When HZO (HfZrO4) (P-4m2, No. 115) (-1.5% isotropic strain within the (001) plane) is calculated with GGA-PBE (remark: without LO-TO splitting), the highest zone-center phonon is 672 cm-1. We ran PW91 on Sr3In (Fm-3m, No. 225) and found that its volume is 39.4 Å³/atom.